TaNb₃CN₃ [R3m, rhombohedral] was studied in MACE-MPA-0 (machine-learned potential), where its elastic stiffness constant C11 equals 321.1 GPa, its elastic stiffness constant C12 equals 317.8 GPa, its elastic stiffness constant C13 equals 278.7 GPa, its elastic stiffness constant C33 equals 381.3 GPa and its elastic stiffness constant C44 equals -75.11 GPa.